Computed values

When N_O accompanied by added H near the interface of an a-SiO2 layer on a-InGaZnO4 (model #2) (z = 1.8 Å into amorphous SiO2, with z = 0 at interface 1) is calculated with HSE06 (remark: one site in one model; the passivant doesn't stay bonded at the defect; includes a wider rearrangement of the stack; an unsure charge correction; this method missed its lab check), the transition level above valence band of amorphous InGaZnO4 (+4/0) is 0.85 eV.